Computed values

compound, space group, method, volume [Å³/atom]
Ag4IBr3, Pm-3m, GFN1-xTB (tight binding), 26.1
RuNi2Si6, Immm, DFT-PBE, 13.9
delta-Ni2Al3, P-3m1, DFT-PBE, 13.9
Sb2SeSTe, P2/m, PET-OMat-S+D3(BJ) (machine-learned potential), 27.4